{"formula": "OS3Ti2", "sg": "#38", "xc": "PBEsol", "average distance d_avg from S to the 3 nearest atoms [Å]": 2.394}
{"formula": "ordered Hf0.5Ti0.5MoSi2", "sg": "#25", "case": "Ge-for-Si substitution (Ge_Si) (next to 2 Hf, 3 Mo, 6 Si and 1 Ti), 12.5% Ge doping", "xc": "PBE", "DOS near EF (about ±0.4 eV) [states/eV per atom]": 0.609}
{"formula": "Pt2Mo-type Ni2V", "case": "(110) slab, 10.2 Å thick film", "xc": "r²SCAN", "computed energy band gap [eV]": 0.00}
{"formula": "Al6P4SbAs", "sg": "Cm", "case": "(010) surface, 6.0 Å film", "xc": "PET-OMat-S (machine-learned potential)", "surface energy per unit area [J/m^2]": 0.90}